## Ru, -2% uniaxial deformation along [1-100]
GFN1-xTB (tight binding) results
remark: without LO-TO splitting
highest zone-center phonon frequency: 194 cm-1

## NaSbTe2 (R3m)
PET-OMat-S (machine-learned potential) results
formation energy: -0.44 eV/atom

## orthorhombic ordered W₀.₁₂₅Mo₀.₈₇₅ (Cmmm)
r2SCAN meta-GGA results
electron-phonon coupling constant λ: 0.396
electrons' mean free path at 300 K: 13.35 nm

## tetragonal ordered Sn₀.₁₂₅Ge₀.₇₅Si₀.₁₂₅ (I-4), biaxially strained by +3% in the (001) plane
DFT (PBEsol) results
energy relative to the unstrained cell: 14.57 meV/atom
mean in-plane stress, positive in tension: 3.151 GPa

## cubic MoNb (Fd-3m)
HSE06 hybrid DFT results
density of states within about 0.2 eV of the Fermi level: 0.577 states/eV per atom
mean Fermi velocity: 8.546 10⁵ m/s
shear modulus (Hill average): 60.25 GPa
Young's modulus (Hill average): 166.7 GPa
elastic constant C11: 397.8 GPa
elastic constant C12: 157.2 GPa

## orthorhombic Lu₂S₂Te (Immm)
DFT (PBEsol) results
static dielectric constant: 15.7

## CaZn2Si2 (P63/mmc)
DFT (PBEsol) results
formation energy: -0.13 eV/atom

## rhombohedral Bi₃SbSe₃Te₃ (R3m)
r2SCAN+D3(BJ) results
lattice constant a: 4.241 Å
lattice constant c: 60.26 Å
density: 7.264 g/cm³
mean distance to the nearest neighbour: 2.977 Å

## tetragonal Ag₃ScY₂ (P4/mmm), in the Y₂ScCu₃ lattice
HSE06 hybrid DFT results
density of states within about 0.2 eV of the Fermi level: 0.493 states/eV per atom

## rhombohedral Sr₂SBr₂ (R-3m)
vdW-DF-cx results
bulk modulus: 19 GPa

## orthorhombic ordered In₀.₆Ga₀.₄P₀.₈As₀.₂ (Imm2), biaxially strained by -1% in the (001) plane
SevenNet-0 (machine-learned potential) results
lowest optical phonon at the zone centre (negative if imaginary): 46.85 cm⁻¹

## monoclinic GaYN₂ (P2/m), in the ScGaN₂ lattice
r2SCAN meta-GGA results
mean distance to the nearest neighbour: 2.114 Å
mean distance from the Y site to its 6 nearest neighbours: 2.250 Å